Calculated properties

Within ωB97M-V/SMD//B3LYP-D4, aqueous-phase scission of the indium–arsenic bond in In(OH)$_2$(H$_2$O)-AsH$_2$ (a molecular model for InAs) by HF (1 further explicit water, [etchant] = 1 M, path with the metal binding the incoming group first) (remark: this method missed its lab check; includes the metal's uptake of water; the metal may hold too few waters) is found to have a relative electronic energy of the product complex (separated reactants set to zero) of -15.7 kJ mol⁻¹.
the aqueous cleavage of the Si-Ge bond of SiH(OH)2-GeH3 (a cluster model of SiGe) by HF with H3O⁺ (3 further explicit waters, etchant at 1 mol/L, its parts already together, associative path) was studied in ωB97M-V/SMD//B3LYP-D4 (remark: this method missed its lab check), where its relative electronic energy of the product complex (separated reactants set to zero) equals -161.7 kJ mol⁻¹.
Within ωB97M-V/SMD//B3LYP-D4, Si-Si bond scission by HF(aq) in Si(OH)$_3$-Si(SiH$_3$)$_2$GeH$_3$ (a molecular model of SiGe) (3 extra explicit H2O, [etchant] = 1 M, associative pathway) (remark: this method missed its lab check) is found to have a relative electronic energy of the product complex (separated reactants set to zero) of -158.3 kJ mol⁻¹.
Within ωB97M-V/SMD//B3LYP-D4, the aqueous reaction of the HF$_2$⁻ ion with HfF$_3$-NH$_2$ (a model cluster for the oxidised surface of hafnium nitride) that breaks the Hf–N bond (3 additional explicit H₂O, etchant at 1 mol L⁻¹, path starting with binding of the new group at the metal center) (remark: this method missed its lab check; includes the metal's uptake of water; the metal may hold too few waters) is found to have a relative electronic energy of the product complex (separated reactants set to zero) of -309.6 kJ mol⁻¹.
aqueous-phase scission of the hafnium–oxygen bond in Hf(OH)$_3$-OHf(OH)$_3$ (a molecular model for HfO$_2$) by HF (without additional explicit water molecules, etchant 1 mol L⁻¹, route in which the metal binds the incoming group first) was studied in ωB97M-V/SMD//B3LYP-D4 (remark: this method missed its lab check; includes the metal's uptake of water; the metal may hold too few waters; forms with a further bridge, which can be much lower, were left out), where its relative electronic energy of the product complex (separated reactants set to zero) equals -70.7 kJ mol⁻¹.
the aqueous cleavage of the Si-Si bond of Si(OH)3-Si(OH)3 (a cluster model of silicon) by HF2⁻ (3 further explicit waters, etchant at 1 mol/L, associative path) was studied in ωB97M-V/SMD//B3LYP-D4 (remark: this method missed its lab check), where its relative electronic energy of the product complex (separated reactants set to zero) equals -228.2 kJ mol⁻¹.